DFT results

- monoclinic HfO₂, Y_Hf–Ti_Hf complex, charge 0, spin 1/2, about C1 symmetry, nucleus: Hf with 7 O at 2.01 to 2.28 Å, 2.16 Å from the atom with the most spin: DFT-HSE06 (remark: a lower, rearranged state exists; the isotropic part lacks core polarization) smallest-magnitude principal value of the ¹⁷⁷Hf hyperfine tensor -12.0 MHz, ¹⁷⁷Hf HFC principal value Aii (second largest in magnitude) -13.5 MHz, largest-magnitude principal value of the ¹⁷⁷Hf hyperfine tensor -14.1 MHz